* rhombohedral CoFe8Y3 (R-3m, #166): DFT-r2SCAN (remark: metallic, and in good metals electrons carry most of the heat) ratio of bulk to shear moduli (K/G) 2.04, longitudinal speed of sound 5.25 km/s, transverse acoustic velocity 2.86 km/s, mean sound velocity vm 3.19 km/s, TD 380 K, κph,min 0.98 W m-1 K-1
* cubic InZnPdZr (F-43m, #216): DFT-r2SCAN (remark: metallic, and in good metals electrons carry most of the heat) ratio of bulk to shear moduli (K/G) 3.57, longitudinal speed of sound 4.47 km/s, transverse acoustic velocity 2.02 km/s, mean sound velocity vm 2.28 km/s, TD 260 K, κph,min 0.70 W m-1 K-1
* YScMg2Au4 (R-3m): DFT-r2SCAN (remark: metallic, and in good metals electrons carry most of the heat) ratio of bulk to shear moduli (K/G) 3.01, longitudinal speed of sound 3.67 km/s, transverse acoustic velocity 1.76 km/s, mean sound velocity vm 1.98 km/s, TD 219 K, κph,min 0.55 W m-1 K-1
* rhombohedral Al6Ga3Zn2 (R-3m, #166): DFT-r2SCAN (remark: metallic, and in good metals electrons carry most of the heat) ratio of bulk to shear moduli (K/G) 3.98, longitudinal speed of sound 4.76 km/s, transverse acoustic velocity 2.06 km/s, mean sound velocity vm 2.33 km/s, TD 276 K, κph,min 0.78 W m-1 K-1
* orthorhombic CuZr2N (Cmcm, #63): DFT-r2SCAN (remark: metallic, and in good metals electrons carry most of the heat) ratio of bulk to shear moduli (K/G) 2.19, longitudinal speed of sound 6.08 km/s, transverse acoustic velocity 3.24 km/s, mean sound velocity vm 3.62 km/s, TD 437 K, κph,min 1.2 W m-1 K-1
* tetragonal ZnPt6Co (P4/mmm, #123): DFT-r2SCAN (remark: metallic, and in good metals electrons carry most of the heat) ratio of bulk to shear moduli (K/G) 2.93, longitudinal speed of sound 4.37 km/s, transverse acoustic velocity 2.12 km/s, mean sound velocity vm 2.38 km/s, TD 290 K, κph,min 0.80 W m-1 K-1
* SrMgPdSn2 (P4/nmm): DFT-r2SCAN (remark: metallic, and in good metals electrons carry most of the heat) ratio of bulk to shear moduli (K/G) 2.13, longitudinal speed of sound 4.00 km/s, transverse acoustic velocity 2.15 km/s, mean sound velocity vm 2.40 km/s, TD 243 K, κph,min 0.54 W m-1 K-1
* cubic AlZnCuPd (F-43m, #216): DFT-r2SCAN (remark: metallic, and in good metals electrons carry most of the heat) ratio of bulk to shear moduli (K/G) 3.56, longitudinal speed of sound 5.07 km/s, transverse acoustic velocity 2.29 km/s, mean sound velocity vm 2.58 km/s, TD 323 K, κph,min 0.95 W m-1 K-1
* orthorhombic CrYS3 (Pnma, #62): DFT-r2SCAN ratio of bulk to shear moduli (K/G) 1.78, longitudinal speed of sound 6.10 km/s, transverse acoustic velocity 3.46 km/s, mean sound velocity vm 3.84 km/s, TD 435 K, κph,min 1.0 W m-1 K-1
* monoclinic FeLiSi2O6 (C2/c, #15): r2SCAN+U ratio of bulk to shear moduli (K/G) 1.82, longitudinal speed of sound 7.82 km/s, transverse acoustic velocity 4.40 km/s, mean sound velocity vm 4.90 km/s, TD 666 K, κph,min 1.9 W m-1 K-1
* orthorhombic InCoSr2O5 (Cmc21, #36): r2SCAN+U ratio of bulk to shear moduli (K/G) 1.68, longitudinal speed of sound 5.25 km/s, transverse acoustic velocity 3.02 km/s, mean sound velocity vm 3.36 km/s, TD 419 K, κph,min 1.1 W m-1 K-1
* hexagonal ZnNi6Sb (P-6m2, #187): DFT-r2SCAN (remark: metallic, and in good metals electrons carry most of the heat) ratio of bulk to shear moduli (K/G) 2.48, longitudinal speed of sound 5.51 km/s, transverse acoustic velocity 2.82 km/s, mean sound velocity vm 3.16 km/s, TD 414 K, κph,min 1.2 W m-1 K-1
* rhombohedral CrFeO3 (R-3, #148): r2SCAN+U ratio of bulk to shear moduli (K/G) 2.16, longitudinal speed of sound 8.31 km/s, transverse acoustic velocity 4.44 km/s, mean sound velocity vm 4.96 km/s, TD 687 K, κph,min 2.1 W m-1 K-1
* YbTaO4 (P2/c): DFT-r2SCAN ratio of bulk to shear moduli (K/G) 2.06, longitudinal speed of sound 5.13 km/s, transverse acoustic velocity 2.79 km/s, mean sound velocity vm 3.11 km/s, TD 406 K, κph,min 1.1 W m-1 K-1
* orthorhombic BiAg2O3 (Pnn2, #34): DFT-r2SCAN ratio of bulk to shear moduli (K/G) 8.39, longitudinal speed of sound 3.83 km/s, transverse acoustic velocity 1.23 km/s, mean sound velocity vm 1.40 km/s, TD 168 K, κph,min 0.57 W m-1 K-1
* NiFe3V2(PO4)6 (P1): r2SCAN+U ratio of bulk to shear moduli (K/G) 3.88, longitudinal speed of sound 7.66 km/s, transverse acoustic velocity 3.35 km/s, mean sound velocity vm 3.79 km/s, TD 496 K, κph,min 1.6 W m-1 K-1